DFT results

Calculations on FeGe2SbO8 in No. 6 with r2SCAN+U yield a formation energy per atom of -1.8 eV per atom. Calculations on RbKNb2O6 in P4mm with r2SCAN yield a formation energy per atom of -2.7 eV per atom. With r2SCAN, we obtain for thallium pyrovanadate (Tl4V2O7) in No. 164 a formation energy per atom of -1.9 eV per atom. With r2SCAN, we obtain for Mn6FeIr2Ga in I41md a formation energy per atom of -0.3 eV per atom. With rev-vdW-DF2, we obtain for GeBrCl in No. 31 a formation energy per atom of -0.7 eV per atom. Calculations on K2CdSn4 in No. 121 with r2SCAN yield a formation energy per atom of -0.1 eV per atom. With r2SCANh, we obtain for BeAl2S4 in No. 62 a formation energy per atom of -1.2 eV per atom. Calculations on Ca2NbN3 in No. 36 with PBE yield a formation energy per atom of -1.2 eV per atom. Calculations on LuOsGe in P-62m with r2SCAN yield a formation energy per atom of -0.4 eV per atom. With r2SCAN+U, we obtain for KBaTiOsO6 in P4/nmm a formation energy per atom of -2.5 eV per atom. With PBE, we obtain for V6Cr3B2C7 in Amm2 a formation energy per atom of -0.4 eV per atom. Calculations on Pb4Y3F17 in R-3 with r2SCAN+rVV10 yield a formation energy per atom of -3.6 eV per atom. Calculations on CaPoO3 in No. 173 with r2SCAN yield a formation energy per atom of -1.9 eV per atom. Calculations on TaTcTe4 in No. 51 with r2SCAN+rVV10 yield a formation energy per atom of -0.4 eV per atom. Calculations on BaSb in No. 12 with r2SCAN+rVV10 yield a formation energy per atom of -1.2 eV per atom. With r2SCAN+rVV10, we obtain for LaH2I in No. 164 a formation energy per atom of -1.1 eV per atom. Calculations on HgPSe3 in No. 162 with r2SCAN+rVV10 yield a formation energy per atom of -0.2 eV per atom. With r2SCAN+U+rVV10, we obtain for manganese iodide (MnI2) in No. 62 a formation energy per atom of -0.8 eV per atom. As measured, MnI2 (P-3m1) has a formation enthalpy of -59.3 kcal/mol (298 K). Calculations on Ce2U4Co9B4 in No. 191 with r2SCAN yield a formation energy per atom of -0.2 eV per atom. With PBE, we obtain for Cs3Ba2As2I in No. 15 a formation energy per atom of -0.9 eV per atom. With PBE, we obtain for TaOsP in No. 62 a formation energy per atom of -0.6 eV per atom. With r2SCAN+rVV10, we obtain for rock-salt SrS in Fm-3m a formation energy per atom of -2.5 eV per atom. When it is measured, the formation enthalpy is -108.3 kcal/mol (298 K). With r2SCAN, we obtain for Li7SbSi2O10 in No. 12 a formation energy per atom of -2.4 eV per atom. Calculations on ordered K1.5Na0.5S in No. 72 with HSEsol yield a formation energy per atom of -1.1 eV per atom. Calculations on RbCu2Br3 in No. 63 with HSEsol yield a formation energy per atom of -1.0 eV per atom. With r2SCAN+U, we obtain for TiV2O7 in No. 11 a formation energy per atom of -2.5 eV per atom. With r2SCAN, we obtain for SrLaSi4 in No. 119 a formation energy per atom of -0.6 eV per atom. With r2SCAN, we obtain for Pd4Au5Sn3 in No. 123 (no spin) a formation energy per atom of -0.2 eV per atom. With r2SCAN+rVV10, we obtain for Ba2MnSb2 in No. 72 a formation energy per atom of -1.1 eV per atom. With PBE, we obtain for U3B16 in No. 38 a formation energy per atom of -0.3 eV per atom. With r2SCAN, we obtain for K3ZnP2H in Cm a formation energy per atom of -0.4 eV per atom. Calculations on KAuCl3 in No. 12 with HSEsol yield a formation energy per atom of -1.1 eV per atom.